First-principles data

r2SCAN gives tetragonal Pt-Cu-Al compound PtCuAl4 in P4/mmm an interband contribution to ε_2 at 0.5 eV of 82, an interband contribution to ε_2 at 0.75 eV of 40, an interband contribution to ε_2 at 1 eV of 18, an interband contribution to ε_2 at 1.25 eV of 8.9, an interband contribution to ε_2 at 1.5 eV of 6.3 and an interband contribution to ε_2 at 2 eV of 3.8. r2SCAN+rVV10 gives monoclinic BaAg2GeSe2S2 in C2 a 4d orbital population per Ag atom (occupied states) of 9.8, a centre of gravity of the occupied Ag 4d states with respect to the top of the valence band of -4.03 eV, a 5p orbital population per Ba atom (occupied states) of 6.0, a centre of gravity of the occupied Ba 5p states with respect to the top of the valence band of -13.42 eV, a 4s orbital population per Ge atom (occupied states) of 1.2 and a centre of gravity of the occupied Ge 4s states with respect to the top of the valence band of -10.92 eV. r2SCAN predicts that skutterudite NdPt4Ge12 has an ω_p of 3.64 eV, an rms band velocity at the Fermi level of 4.14 ×10⁵ m/s and a ρλ of 17.5 ×10⁻¹⁶ Ω m². r2SCAN predicts that trigonal cesium tin fluoride (Cs2SnF6) in P-3m1 has a m_h (∥ ab) of 40 m0 and a hole effective mass along the c axis of 46 m0.